First-principles data

Crystal	Theory	Shortest bond from adsorbate C to surface Ru [Å]	Shortest bond from adsorbate O to surface Ru [Å]	Longest C-C bond length within the adsorbate [Å]	C-O bond length within the adsorbate [Å]
cyclic surface species [C(CH(CH2)2)CHCC(CH3)(O)CHCH] on Ru(10-15)	rev-vdW-DF2	2.05	2.06	1.54	1.45